Q: What does r2SCAN give for CaNi2Ga2 (I4/mmm)?
A: The average DOS within approximately ±0.4 eV of the Fermi level is 0.577 states/eV per atom.